First-principles data

HSE06 hybrid DFT predicts that substitutional P on the Si site with added H near the Si4O5N2/Si(001) interface (1.0 Å deep in Si, measured from interface 1) (remark: one site in one model) has a net spin polarization N↑ − N↓ in charge state +2 of 0.00 μB. LC-ωPBE-D3(BJ)/SMD//B3LYP-D4 predicts that the OH⁻-induced splitting of the Si–Si linkage in SiH2F-SiH3 (a molecular model of silicon) in water with N(CH3)4⁺ present (associative reaction path, 1 M etchant as a preformed complex, 3 added explicit waters) (remark: this method missed its lab check) has a G(reactant complex) − G(separated reactants) at 25 °C of 28.6 kJ/mol, a ΔG of the adduct intermediate with respect to the separate reactants at 25 °C of -21.8 kJ/mol, a Gibbs free energy of TS2 (Si–Si cleavage and H transfer) relative to the separated reactants at 25 °C of 19.2 kJ/mol and a G_rel of the product complex (25 °C, reference: infinitely separated reactants) of -113.3 kJ/mol. ωB97M-V//ωB97X-D3(BJ) predicts that the gas-phase protolysis Ti(CH3O)2F2 + CH3OH → Ti(CH3O)3F + HF has an Eckart tunneling correction factor for the highest transition state at 100 °C of 1, an Eckart tunneling correction factor for the highest transition state at 200 °C of 1, an Eckart tunneling correction factor for the highest transition state at 300 °C of 1 and an Eckart tunneling correction factor for the highest transition state at 400 °C of 1. r2SCAN+rVV10 predicts that the reaction HI(g) → I(surface) + 1/2 H2(g) on initially bare Ir(100), after adsorbing 13.6 I per nm² (1.18 nm² cell) (remark: this method missed its lab check; a rebuilt layer, which a real surface needn't reach) has a ΔE_r averaged over coverage from 0 to this value of -1.23 eV. PBEsol on HSE06 geometries predicts that a defect pair of a carbon-on-silicon antisite and a carbon self-interstitial (C_Si–C_i) in 4H-SiC (4H, k site of the Si sublattice, charge state -1 with S = 1/2, near-Cs symmetry) has a total carbon spin population of 0.74 electrons and a total silicon spin population of 0.26 electrons. DFT-LDA predicts that La,Gd-codoped polar orthorhombic (Pca2_1) Hf0.5Zr0.5O2 with La on 3.12% and Gd on 3.12% of the cation sites and compensating vacancies on 1.56% of the O sites (zero external stress, one special quasi-random Hf15Zr15LaGdO63 cell, domain-wall-free switching with interchange of the spacer and polar layers) (remark: not checked against measurements) has a polarization switching barrier of 47.4 meV per formula unit, a total energy change on polarization reversal with the dopant configuration frozen of 19.5 meV per formula unit and a spontaneous polarization P_s (half the switched charge along c) of 50.4 μC/cm2. optB88-vdW on rev-vdW-DF2 geometries gives an ordered monolayer of the sulfonic acid C18H38O3S (R-SO3H → RSO3* + H*, R = octadecyl, H* on a surface anion) on bare ZnO(10-10) in the wurtzite structure (areal density 2.39 nm⁻², 2-molecule supercell) (remark: not checked against measurements) a reaction energy per molecule relative to the uncoated surface and gas-phase molecules (negative = favorable) of -4.82 eV. binary-encounter-Bethe (BEB) theory on G0W0 levels//ωB97X-D3(BJ) predicts that gaseous CFBrI (name: bromofluoroiodomethyl radical) (remark: not checked against measurements) has an electron kinetic energy at the ionisation cross-section peak (E_peak) of 68 eV. DD-RSH-CAM gives interstitial P in BiSbTe3 (space group P2/m) (an ordered alloy) (remark: a lower state may be missing; a charge may not be stable; a further charge may be stable; this method missed its lab check) a maximum stable charge state of 3 e and a minimum stable charge state of -1 e. DFT (PBEsol) predicts that the band of the rock of NH2 bonded to Si (mixed with the motion of the slab's own bonds; 7 modes per cell) at the reacting site before the step N-H* + HfCl4 → N-HfCl3* + HCl on alpha-cristobalite SiO2 (101) surface carrying 4.9 × 10¹⁴ NH2/cm² (A_cell = 1.6 nm²) (remark: such values missed their lab check in r2SCAN+rVV10; one of several forms of this termination) has an intensity-weighted ⟨ν̃_harm⟩ of 915 1/cm. r2SCAN+rVV10 predicts that the removal of one surface atom as Rh(g) on F adsorbed on clean Rh(111), coverage 1.3 nm⁻² (A = 0.75 nm² per surface cell) (remark: not checked against measurements; an upper bound; its electronic state is in doubt; r2SCAN+rVV10's magnetism here may be an artefact) has a lowest-energy removal cost among the sites examined, any ligands taken off the surface of 6.84 eV. DFT (PBEsol) gives ZrC (space group Fm-3m) ([110] tensile deformation with full transverse and shear relaxation) a true stress σ at a tensile strain of 1% of 3.89 GPa, a true stress σ at a tensile strain of 2.5% of 9.50 GPa, a true stress σ at a tensile strain of 5% of 18.1 GPa, a true stress σ at a tensile strain of 7.5% of 25.7 GPa, a true stress σ at a tensile strain of 10% of 32.3 GPa and a true stress σ at a tensile strain of 12.5% of 37.9 GPa.